Within transition-state theory on r²SCAN+rVV10, the reaction N-H* + Hf(NMe2)4 → N-Hf(NMe2)3* + HNMe2 (Hf(NMe2)4 = tetrakis(dimethylamido)hafnium) at a full inhibitor layer of pinacolborane (bound by HBpin + H* → BC6H12O2* + H2; 1.7 per nm²), less one molecule per cell, on amorphous Si3N4 surface with 4.3 NH2 nm⁻² and 4.3 NH nm⁻² (1.16 nm² supercell, gas pressure 10 Pa) (remark: not checked against measurements; crowded by its periodic images; its edge-sharing tetrahedra may be unusually reactive; one patch of a glass that a learned potential made; the slab has a lower form; with estimated vibrations) is found to have a log10 of the net rate per site in s⁻¹ at 150 °C, ignoring competing reactions of 4.0, a log10 of the net rate per site in s⁻¹ at 250 °C, ignoring competing reactions of 2.3 and a log10 of the net rate per site in s⁻¹ at 350 °C, ignoring competing reactions of 0.7.
Within transition-state theory on r²SCAN+rVV10, the reaction MoCl5 → MoCl4* + Cl* at a full inhibitor layer of iodoethane (bound by EtI → C2H5* + I*; 1.7 per nm²), less one molecule per cell, on clean TiN (100) facet (1.78 nm² supercell, gas pressure 10 Pa) (remark: not checked against measurements; an unconfirmed saddle; its electronic state is in doubt; the inhibitors move aside, over an unknown barrier; the product can fall back, so it assumes a further step that takes 1 s; with estimated vibrations) is found to have a log10 of the net rate per site in s⁻¹ at 250 °C, ignoring competing reactions of 1.5, a log10 of the net rate per site in s⁻¹ at 400 °C, ignoring competing reactions of 1.3 and a log10 of the net rate per site in s⁻¹ at 550 °C, ignoring competing reactions of 1.2.
Within transition-state theory on ωB97M-V//r²SCAN+rVV10, the reaction O-[C3H9Si]* + MoO2(acac)2 → O-MoO(acac)2(O[C3H9Si])* (MoO2(acac)2 = bis(acetylacetonato)dioxomolybdenum) at a full inhibitor layer of (dimethylamino)trimethylsilane (bound by SiMe3(NMe2) + H* → SiC3H9* + C2H7N; 2.7 per nm²) on amorphous Al2O3 with 7.2 OH/nm² (1.11 nm² supercell, gas pressure 10 Pa) (remark: not checked against measurements; one patch of a glass that a learned potential made; the product can fall back, so it assumes a further step that takes 1 s; the slab has a lower form; with estimated vibrations) is found to have a log10 of the net rate per site in s⁻¹ at 150 °C, ignoring competing reactions of -20.1, a log10 of the net rate per site in s⁻¹ at 250 °C, ignoring competing reactions of -19.6 and a log10 of the net rate per site in s⁻¹ at 350 °C, ignoring competing reactions of -19.3.
Within transition-state theory on optB88-vdW//r²SCAN+rVV10, the reaction [C6H6N]* + Si(OH)(OtBu)3 → OH* + [C6H6N]Si(OtBu)3* (Si(OH)(OtBu)3 = tris(tert-butoxy)(hydroxy)silane) at a full inhibitor layer of aniline (bound by aniline → C6H6N* + ½ H2; 2.7 per nm²) on bare W(110) (1.48 nm² cell, gas at 10 Pa) (remark: not checked against measurements; an unconfirmed saddle; the product can fall back, so it assumes a further step that takes 1 s; with estimated vibrations) is found to have a log10 of the net rate per site in s⁻¹ at 150 °C, ignoring competing reactions of -7.8, a log10 of the net rate per site in s⁻¹ at 250 °C, ignoring competing reactions of -8.4 and a log10 of the net rate per site in s⁻¹ at 350 °C, ignoring competing reactions of -9.7.
Within transition-state theory on r²SCAN+rVV10, the reaction HfCl4 → HfCl3* + Cl* at a full inhibitor layer of butanethiol (bound by BuSH → C4H9S* + ½ H2; 5.9 per nm²) on bare Cu(100) surface (1.01 nm² supercell, gas pressure 10 Pa) (remark: not checked against measurements; an inhibitor lifts off the surface, over an unknown barrier; includes a rearrangement of the surface; the inhibitors move aside, over an unknown barrier; the product can fall back, so it assumes a further step that takes 1 s; with estimated vibrations) is found to have a log10 of the net rate per site in s⁻¹ at 150 °C, ignoring competing reactions of -24.5, a log10 of the net rate per site in s⁻¹ at 250 °C, ignoring competing reactions of -22.1 and a log10 of the net rate per site in s⁻¹ at 350 °C, ignoring competing reactions of -20.5.
Within transition-state theory on rev-vdW-DF2//r²SCAN+rVV10, the reaction AlH3(NMe3) → AlH3* + NMe3 (AlH3(NMe3) = trihydrido(trimethylamine)aluminium) at a full inhibitor layer of (dimethylamino)trimethylsilane (bound by SiMe3(NMe2) + H* → SiC3H9* + C2H7N; 2.8 per nm²), less one molecule per cell, on amorphous SiO2 with 4.1 OH/nm² (1.45 nm² supercell, gas pressure 10 Pa) (remark: not checked against measurements; from a constrained structure, not a true saddle; one patch of a glass that a learned potential made; the products lie above the transition state; the slab has a lower form; with estimated vibrations) is found to have a log10 of the net rate per site in s⁻¹ at 150 °C, ignoring competing reactions of -1.3, a log10 of the net rate per site in s⁻¹ at 250 °C, ignoring competing reactions of -0.4 and a log10 of the net rate per site in s⁻¹ at 350 °C, ignoring competing reactions of 0.1.
Within transition-state theory on HSE06-D3(BJ)//r²SCAN+rVV10, the reaction Ru(tmm)(CO)3 → C7H5O3Ru* + H* (by C-H scission, and then H2O leaves to the gas; Ru(tmm)(CO)3 = tricarbonyl(trimethylenemethane)ruthenium) at a full inhibitor layer of (dimethylamino)trimethylsilane (bound by SiMe3(NMe2) + H* → SiC3H9* + C2H7N; 2.8 per nm²), less one molecule per cell, on model of the native oxide film on cobalt, wurtzite CoO(0001) with bridging OH at a surface density of 5.7 nm⁻² (1.40 nm² supercell, gas pressure 10 Pa) (remark: not checked against measurements; with estimated vibrations) is found to have a log10 of the net rate per site in s⁻¹ at 150 °C, ignoring competing reactions of -7.8, a log10 of the net rate per site in s⁻¹ at 250 °C, ignoring competing reactions of -6.0 and a log10 of the net rate per site in s⁻¹ at 350 °C, ignoring competing reactions of -5.1.
Within transition-state theory on HSE06-D3(BJ)//r²SCAN+rVV10, the reaction [C5H7O2]* + HfCl4 → Cl* + [C5H7O2]HfCl3* at a full inhibitor layer of acetylacetone (enol) (bound by Hacac + OH* → C5H7O2* + H2O; 2.8 per nm²), less one molecule per cell, on Cu2O(100) with 5.6 bridging OH per nm² (a model of copper's native oxide) (1.43 nm² cell, gas at 10 Pa) (remark: not checked against measurements; from a constrained structure, not a true saddle; in the adsorbed product the ligand only bridges to the surface; no saddle was found; the product can fall back, so it assumes a further step that takes 1 s; with estimated vibrations) is found to have a log10 of the net rate per site in s⁻¹ at 150 °C, ignoring competing reactions of -6.9, a log10 of the net rate per site in s⁻¹ at 250 °C, ignoring competing reactions of -5.6 and a log10 of the net rate per site in s⁻¹ at 350 °C, ignoring competing reactions of -4.7.
Within transition-state theory on HSE06-D3(BJ)//r²SCAN+rVV10, the reaction Ru(C5H5)(CO)2* + H2 → RuH(C5H5)(CO)2* + H* (with that H on an atom that held the fragment, and then RuC7H6O2 leaves to the gas) on amorphous WO3 with 4.1 OH per nm² (a model of tungsten's native oxide), carrying the product of O-H* + RuCpEt(CO)2 → O-Ru(C5H5)(CO)2* + C2H6 (1.46 nm² supercell, gas pressure 10 Pa) (remark: not checked against measurements; an upper limit; one patch of a glass that a learned potential made; the precursor's own reaction is doubtful) is found to have a log10 of the net rate per site in s⁻¹ at 150 °C, ignoring competing reactions of -9.5, a log10 of the net rate per site in s⁻¹ at 250 °C, ignoring competing reactions of -7.0, a log10 of the net rate per site in s⁻¹ at 350 °C, ignoring competing reactions of -5.2 and a log10 of the net rate per site in s⁻¹ at 450 °C, ignoring competing reactions of -3.9.
Within transition-state theory on rev-vdW-DF2//r²SCAN+rVV10, the reaction O-H* + Hf(NMe2)4 → O-Hf(NMe2)3* + HNMe2 (Hf(NMe2)4 = tetrakis(dimethylamido)hafnium) at a full inhibitor layer of benzoic acid (bound by PhCOOH + OH* → C7H5O2* + H2O; 5.0 per nm²), less one molecule per cell, on amorphous HfO2 with 6.7 OH per nm² (1.19 nm² cell, gas at 10 Pa) (remark: not checked against measurements; a higher saddle may lie on the way; a surface atom is drawn up, over an unknown barrier; an unconfirmed saddle; includes a rearrangement of the surface; one patch of a glass that a learned potential made; other bonds change too; the inhibitors move aside, over an unknown barrier; with estimated vibrations) is found to have a log10 of the net rate per site in s⁻¹ at 150 °C, ignoring competing reactions of -32.8, a log10 of the net rate per site in s⁻¹ at 250 °C, ignoring competing reactions of -27.6 and a log10 of the net rate per site in s⁻¹ at 350 °C, ignoring competing reactions of -24.0.
The reaction [C2H4S2]H* + Hf(NMe2)4 → [C2H4S2]Hf(NMe2)3* + HNMe2 (Hf(NMe2)4 = tetrakis(dimethylamido)hafnium) at a full inhibitor layer of 1,2-ethanedithiol (bound by ethanedithiol → C2H5S2* + ½ H2; 3.2 per nm²), less one molecule per cell, on bare Ru(0001) surface (1.57 nm² supercell, gas pressure 10 Pa) was studied in transition-state theory on r²SCAN+rVV10 (remark: not checked against measurements; with estimated vibrations), where its log10 of the net rate per site in s⁻¹ at 150 °C, ignoring competing reactions equals 4.0, its log10 of the net rate per site in s⁻¹ at 250 °C, ignoring competing reactions equals 2.3 and its log10 of the net rate per site in s⁻¹ at 350 °C, ignoring competing reactions equals 0.9.
The reaction Ru(acac)2(CO)2 → Ru(acac)(CO)2* + acac* (Ru(acac)2(CO)2 = bis(acetylacetonato)dicarbonylruthenium) on hydroxylated monoclinic ZrO2(-111), with 4.5 bridging OH per nm² (1.33 nm² cell, gas at 10 Pa) was studied in transition-state theory on optB88-vdW//r²SCAN+rVV10 (remark: r2SCAN+rVV10 missed its lab check on sticking probabilities; a higher saddle may lie on the way; crowded by its periodic images; includes a rearrangement of the surface; the adsorbed molecule has a nearly broken bond; the product can fall back, so it assumes a further step that takes 1 s), where its log10 of the net rate per site in s⁻¹ at 150 °C, ignoring competing reactions equals -2.5, its log10 of the net rate per site in s⁻¹ at 250 °C, ignoring competing reactions equals 0.2, its log10 of the net rate per site in s⁻¹ at 350 °C, ignoring competing reactions equals -0.9 and its log10 of the net rate per site in s⁻¹ at 450 °C, ignoring competing reactions equals -3.1.